Simulation summary

Q: What does LAK on r2SCAN geometries give for an O atom (bonded to 2 In and 1 Zn; 3.09 Å from the defect) at an O vacancy (charge +2; the missing O was bonded to 3 In and 1 Zn; nearest metals In at 2.2 Å, In at 2.4 Å, In at 2.8 Å, In at 3.3 Å and Zn at 3.5 Å) in low-density amorphous InGaZnO4 (5.53 g/cm³) (remark: such values missed their lab check; a learned potential made the glass; includes a lasting rearrangement of the glass)?
A: The ¹⁷O quadrupole coupling constant (C_Q) is 5.13 MHz.